DFT results

According to DFT-LDA, ScInO₃ (space group R3̄) has a volume per atom of 11.8 Å3/atom.